formula, space group, theory, result
O3-TiNaS2, -, r2SCAN, largest sphere-integrated spin magnetic moment 0.77 μ_B
MnSnO3, R3c, r2SCAN+U, largest sphere-integrated spin magnetic moment 4.18 μ_B; splitting between spin-up and spin-down bands averaged over the top 1 eV of filled states 0.033 eV; mean spin splitting ⟨ΔEs⟩ of the empty bands (lowest 1 eV) 0.00 eV; energy by which the best altermagnetic configuration is favored over the best non-altermagnetic one 4.5 meV per magnetic atom
Cr5FeRh6, Immm, r2SCAN, largest sphere-integrated spin magnetic moment 3.22 μ_B
TiMnMg2N4, "P2/m, No. 10", r2SCAN, largest sphere-integrated spin magnetic moment 2.60 μ_B
GaInCo2, "P4/mmm, No. 123", r2SCAN, largest sphere-integrated spin magnetic moment 1.11 μ_B
MoPaK2O6, "I4/mmm, No. 139", r2SCAN, largest sphere-integrated spin magnetic moment 0.45 μ_B
Sr3Tc2O7, I4/mmm, r2SCAN, largest sphere-integrated spin magnetic moment 1.47 μ_B
CrAuS4, "P2/m, No. 10", r2SCAN, largest sphere-integrated spin magnetic moment 2.73 μ_B
MnMo3V4, "P4/mmm, No. 123", r2SCAN, largest sphere-integrated spin magnetic moment 2.87 μ_B
Ir3Fe2Y2B4, "Fmmm, No. 69", r2SCAN, largest sphere-integrated spin magnetic moment 2.29 μ_B; energy by which the best altermagnetic configuration is favored over the best non-altermagnetic one -137 meV per magnetic atom
AgHg3Cl8, P-1, r2SCAN+rVV10, largest sphere-integrated spin magnetic moment 0.37 μ_B
VTi3Se8, "R-3m, No. 166", r2SCAN+rVV10, largest sphere-integrated spin magnetic moment 1.32 μ_B